Computed values

## CF3COOH adsorbed on bare W(110), coverage 0.88 per nm², intact
rev-vdW-DF2 results
shortest bond from adsorbate C to surface W: 2.21 Å